| Formula | Space group | Functional | Result | observed |
|---|---|---|---|---|
| BaPuS$_3$ | #62 | r2SCAN+rVV10 | saturation magnetization 0.34 T | - |
| Ca$_2$Ir$_4$GeSi$_3$ | #115 | DFT (r2SCAN) | unscreened free-carrier plasma energy ħω_p 4.08 eV; minimum Drude plasma frequency over polarization directions 2.19 eV; energy of the lowest-lying plasmon 19.24 eV; plasmonic FOM (−Re ε/Im ε) at 633 nm 0.26; solar energy absorption of an opaque layer 41 %; luminous transmittance of a 10 nm thick film 32 % | - |
| MgZrCu | I4mm | DFT (r2SCAN) | per-atom electron population of the occupied Zr(4d) states 3.4; centroid of the occupied Zr 4d PDOS (E$_F$ = 0) -1.54 eV; per-atom electron population of the occupied Cu(3d) states 9.7; centroid of the occupied Cu 3d PDOS (E$_F$ = 0) -3.21 eV | - |
| NaNi2Mo2O10H3 | C2/m | r2SCAN+U | m$_e$* (3° from [100]) 2.7 m_0; effective electron mass in the b direction 9.1 m_0; electron effective mass at 3° from the normal to the ab plane 25 m_0 | - |
| Pd$_2$As | #36 | DFT (r2SCAN) | absorptive part of the interband relative permittivity at 3 eV 11; absorptive part of the interband relative permittivity at 5 eV 6.7 | - |
| Pd$_8$Si$_2$S | #12 | DFT (r2SCAN) | plasma energy 3.93 eV; r.m.s. Fermi speed 4.92 ×10⁵ m/s; ρ$_{0λ}$ product 16.9 ×10⁻¹⁶ Ω m²; min. plasma freq. 2.94 eV; maximum plasma energy ħω_p 4.54 eV; ρ × λ (best axis) 14.0 ×10⁻¹⁶ Ω m² | - |
| MgIn$_4$Sn$_5$ | #123 | DFT (r2SCAN) | In 5s partial density of states at the Fermi level per eV per In atom 0.14; In 5p partial density of states at the Fermi level per eV per In atom 0.27; Sn 5s partial density of states at the Fermi level per eV per Sn atom 0.071; Sn 5p partial density of states at the Fermi level per eV per Sn atom 0.50 | - |
| Au$_3$In$_2$Ge | #36 | DFT (r2SCAN) | first-neighbor distance r(Au–Ge) 2.58 angstrom; first-neighbor distance r(Au–In) 2.82 angstrom | - |
| V$_2$Mn$_2$Ga | #107 | DFT (r2SCAN) | absorptive part of the interband relative permittivity at 0.5 eV 9.6; absorptive part of the interband relative permittivity at 0.75 eV 15; absorptive part of the interband relative permittivity at 1 eV 25; absorptive part of the interband relative permittivity at 1.25 eV 24; absorptive part of the interband relative permittivity at 1.5 eV 20; absorptive part of the interband relative permittivity at 2 eV 24 | - |
| Cu6In | R-3 | DFT (r2SCAN) | mean Bader basin volume V$_{Bader}$ of Cu 12.4 Å³; mean Bader basin volume V$_{Bader}$ of In 16.4 Å³ | - |
| CaMg$_2$Ti$_2$O$_7$ | #44 | r2SCAN + SOC | valence-band spin-splitting energy 0.00 meV; SOC-induced conduction-band spin splitting 0.00 meV | - |
| Cs3Mn3V4O16 | P-1 | r2SCAN+U shifted to the HSE06 gap | computed absorption edge offset above E$_g$ 0.47 eV; direct absorption edge (α = 10 μm⁻¹) 4.32 eV; direct absorption coefficient at 589 nm 0.00 per μm; ideal PCE at 0.5 μm absorber thickness (direct transitions only) 7.0 % | - |
| Ba$_4$Mg$_3$In | #123 | DFT (r2SCAN) | modulus of rigidity (G) 12.0 GPa; E-modulus 29.6 GPa; Poisson coefficient 0.23; ρ 3.73 g cm⁻³; modulus of hydrostatic compression 18.4 GPa; universal elastic anisotropy (A$_U$) 1.8 | - |
| MnNb$_4$S$_8$ | #194 | DFT (r2SCAN) | local magnetic moment on Mn 4.08 μ_B | Mn0.25NbS2 (alloy): ordered moment = 3.4 μB (for Mn, 4.2 K) |
| Hg$_2$P$_2$Se$_6$ | #15 | r2SCAN+rVV10 shifted to the HSE06 gap | computed absorption edge offset above E$_g$ 0.15 eV; direct absorption edge (α = 10 μm⁻¹) 2.68 eV; direct absorption coefficient at 589 nm 1.2 per μm; ideal PCE at 0.5 μm absorber thickness (direct transitions only) 20.7 % | - |
| BaCrCl$_4$ | #12 | r2SCAN+U+rVV10 shifted to the HSE06 gap | principal refractive index at 589 nm (30° from a) 1.68; refractive index n along [010] at λ = 589 nm 1.75; 589 nm refractive index for polarization 47° off the c-axis 1.77 | - |